First-principles data

With r2SCAN meta-GGA, we obtain for a V3N2(11-26) slab [R-3c, rhombohedral] a work function of 3.8 eV. Calculations on the (112) surface of Ag8GaAl2 [C2/m] with r2SCAN meta-GGA yield a work function of 4.6 eV.